Computed values

HSE06 predicts that an Ir substitutional on Ga in ordered Ga0.125Al0.875N (space group No. 8) (alloy with an ordered atomic arrangement) has a closest iridium–nitrogen distance, charge state -1 of 2.09 Å, an Ir off-site displacement, q = -1 of 0.14 Å, a closest iridium–nitrogen distance, charge state -2 of 2.02 Å, an Ir off-site displacement, q = -2 of 0.45 Å, a closest iridium–nitrogen distance, charge state -3 of 2.03 Å and an Ir off-site displacement, q = -3 of 0.53 Å.